{"compound": "Nb2Si", "space_group": "P6222, #180", "method": "r²SCAN", "shear modulus [GPa]": 118, "Young's modulus [GPa]": 297}